DFT results

compound & symmetry & theory & result & experimental value \\
\hline
CsInO$_{2}$ & R$\bar{3}$m & r²SCAN+rVV10 & density 6.94 g/cm³; energy above competing phases 23 meV/atom; cohesive energy 4.00 eV/atom & - \\
Ni$_{2}$GaAl$_{2}$Si & P$\bar{4}$m2 & DFT (r2SCAN) & density 5.23 g/cm³; energy above competing phases 40 meV/atom; cohesive energy 4.46 eV/atom; states at Fermi level 0.35 per eV per atom & - \\
TlPbTe$_{2}$Br$_{2}$ & P4mm & r²SCAN+rVV10 & density 7.27 g/cm³; cohesive energy 2.87 eV/atom; states at Fermi level 0.157 per eV per atom & - \\
3R-gallium(II) selenide & - & optB86b-vdW & density 4.96 g/cm³; energy above competing phases -69 meV/atom & GaSe (hexagonal, P63/mmc): density 5.03 g/cm³ \\
LiBaI3 & Cmcm & r²SCAN+rVV10 & density 4.86 g/cm³; energy above competing phases 0 meV/atom; cohesive energy 3.45 eV/atom & - \\
AgAuS & Fd$\bar{3}$m & r²SCAN+rVV10 & density 7.53 g/cm³; cohesive energy 3.37 eV/atom & AgAuS (petrovskaite): density 9.44 g/cm³ (X-ray density) \\
MgPdSn & P4/nmm & DFT (r2SCAN) & density 6.78 g/cm³; energy above competing phases 65 meV/atom; cohesive energy 3.51 eV/atom; states at Fermi level 0.44 per eV per atom & - \\
ordered Ba$_{0.5}$Sr$_{0.5}$Be$_{2}$N$_{2}$ & P4/m & DFT (r2SCAN) & density 4.12 g/cm³; energy above competing phases 28 meV/atom; cohesive energy 4.98 eV/atom & - \\
Na2BaUOS4 & Immm & DFT (r2SCAN) & density 4.36 g/cm³; cohesive energy 4.66 eV/atom & - \\
ordered Rb$_{0.5}$Na$_{0.5}$AlTe$_{2}$ & I422 & r²SCAN+rVV10 & density 4.44 g/cm³; energy above competing phases 21 meV/atom; cohesive energy 3.30 eV/atom & - \\
ZrSnF6 & P2/c & r²SCAN+rVV10 & density 5.01 g/cm³; energy above competing phases -6 meV/atom; cohesive energy 5.32 eV/atom & ZrSnF6 (phase not stated): density 4.21 g/cm³ (298 K) \\
K2NiF5 & P21/c & r²SCAN+U & density 3.13 g/cm³; energy above competing phases 22 meV/atom & - \\